IrNi2ZnB (space group P4/mmm) by PET-OMat-S (machine-learned potential) -> bulk modulus 193 GPa
trigonal SnGe$_{2}$O$_{6}$ (space group P$\bar{3}$1m) by DFT (PBEsol) -> static dielectric constant 13
orthorhombic tin dioxide (space group Ama2) by DFT (PBEsol) -> computed band gap 2.3 eV [experiment: SnO2 (phase not stated): band gap 3.6 eV (macroscopic bulk)]
trigonal In$_{3}$BP$_{3}$Sb (space group P3m1) by DFT (r2SCAN) -> computed band gap 0.0 eV
monoclinic ordered La$_{3}$As$_{1.5}$P$_{0.5}$ (space group Cm) by DFT (PBEsol) (remark: without LO-TO splitting) -> highest zone-center phonon frequency 252 cm⁻¹
cubic K$_{2}$TiRuC$_{6}$ (space group Fm$\bar{3}$m) by hybrid DFT (HSE06) -> volume 14 Å³ per atom
tetragonal Sr$_{2}$LaNbO$_{6}$ (space group I4/m) by AM05 (remark: doubtful) -> hole mass (harmonic mean over directions) 2.284 m_e
tetragonal ordered SrS$_{0.25}$Se$_{0.75}$ (space group P4/mmm) by SevenNet-l3i5 (machine-learned potential) (remark: without LO-TO splitting) -> highest zone-center phonon frequency 203 cm⁻¹
LuTi2Co3 (space group P4/mmm) by MS-PBEl -> computed band gap 0.0 eV
monoclinic Ti$_{3}$TaAl$_{4}$ (space group C2/m) by BEEF-vdW -> formation energy -0.4 eV per atom
tetragonal CsTl$_{2}$NbSe$_{4}$ (space group I$\bar{4}$2m) by DFT (PBEsol) (remark: doubtful) -> mean electron effective mass 1.00 electron masses
rhombohedral KLu$_{2}$NbO$_{6}$ (space group R3) by hybrid DFT (HSE06) -> computed smallest direct gap 5.339 eV, shear modulus (Hill average) 56.01 GPa, Young's modulus (Hill average) 146.2 GPa, elastic constant C11 229.6 GPa, elastic constant C12 111.2 GPa, elastic constant C13 69.97 GPa